Computed values

Q: What does PBEsol+D3 give for LiO$_4$I (space group I4$_1$/a) (remark: doubtful: the cell is unstable against strain in DFT)?
A: The bulk modulus K is 48 GPa.

Q: What does GFN1-xTB (tight binding) give for Sn$_4$PbGe$_5$ (space group R3m)?
A: The bulk modulus K is 58 GPa.

Q: What does MACE-MPA-0 (machine-learned potential) give for Ga2B3N4As (space group Imm2) (remark: doubtful: it relaxed to a cell whose proportions differ from the given one's by over 8%)?
A: The bulk modulus K is 203 GPa.

Q: What does DFT-LDA give for NaBi$_2$ (space group Fd-3m)?
A: The bulk modulus K is 36 GPa.